[HSE06 hybrid DFT] Al2SSe2 [Cc], +1% uniaxial strain along [001]: calculated band-gap energy = 3.7 eV
[HSE06 hybrid DFT] Ba2Pd4AuBi3 [P-4m2], fixed Ba2Pd4AuSb3 cell: calculated band-gap energy = 0.0 eV
[rSCAN] Ir3Pt9Al4 [Amm2]: calculated band-gap energy = 0.0 eV
[r2SCAN meta-GGA] PdSn3 [Cmce], -0.5% biaxial strain in the (001) plane: calculated band-gap energy = 0.0 eV
[HSEsol] Sc2OS2 [P4/nmm], (001) plane strained biaxially by +3.6%, remaining dimensions unchanged: calculated band-gap energy = 0.8 eV
[DFT-LDA] Ti4FeAl5 [P4/mmm]: calculated band-gap energy = 0.0 eV
[r2SCAN meta-GGA] BaPd2In5 [Immm]: calculated band-gap energy = 0.0 eV
[HSE12] Ag8Zr [I4/mmm]: calculated band-gap energy = 0.0 eV
[WC] Ag2CuS2 [P21/c], under an applied pressure of 4 GPa: calculated band-gap energy = 0.0 eV
[evGW0@r²SCAN] CS2 [Pbcn]: calculated band-gap energy = 6.4 eV
[GGA-PBEsol] Bi2O2Se [I4/mmm]: calculated band-gap energy = 0.4 eV
[HSE06+D3] Sr2SnI6 [R-3m], at 2 GPa: calculated band-gap energy = 2.4 eV
[HSE06 hybrid DFT] Co5Ge [P-3m1]: calculated band-gap energy = 0.0 eV
[HSE06 hybrid DFT] ordered MgSe0.5Te0.5 [Pmn21], 50% unlike-species pairs, Pm ordering (remark: doubtful: a label or description may not fit the structure that was computed): calculated band-gap energy = 2.8 eV
[HSE06 hybrid DFT] Hf2V7C6 [P1], fixed Hf2Nb7C6 cell: calculated band-gap energy = 0.0 eV
[DD-r²SCANH+SOC] Cd2Pb4I11Br [Pm]: calculated band-gap energy = 2.6 eV
[HSE06 hybrid DFT] GeClBr [C2/m], under an applied pressure of 2 GPa: calculated band-gap energy = 3.1 eV
[HSE06 hybrid DFT] CaRhO6Br [P312], +2.4% biaxial strain in the (0001) plane: calculated band-gap energy = 2.4 eV
[OFR2] CoCr2Se4 [C2/m], (001) in-plane biaxial strain of +1.5%: calculated band-gap energy = 0.0 eV
[sX-LDA] stibnite Sb2S3, uniaxial ε_[001] = +1.5%, ε⊥ = 0: calculated band-gap energy = 1.5 eV [observed: unstrained Sb2S3 (Pnma): band gap 1.78 eV (298 K, direct)]
[r²SCAN+rVV10] ScGeTe4 [Cmc21]: calculated band-gap energy = 0.0 eV
[PBEsol+DMFT] CoMn [P3m1], +2.4% biaxial strain in the (10-10) plane: calculated band-gap energy = 0.0 eV
[HSEsol+SOC] TiNbSb [Pnma]: calculated band-gap energy = 0.0 eV
[HSE06 hybrid DFT] CsRb3Zn2Sn2 [Pm]: calculated band-gap energy = 0.9 eV